{"formula": "H-covered 4H-SiC(11-20)", "case": "neutral N atom on Si's site, 1.07 nm² cell", "xc": "r2SCAN+rVV10", "remark": "this method missed its lab check; the dopant has lost some of that site's bonds", "segregation energy from the fifth atomic layer to the top atomic layer, with that site's H gone to the gas as ½ H2 (negative if favourable) [eV]": -2.96}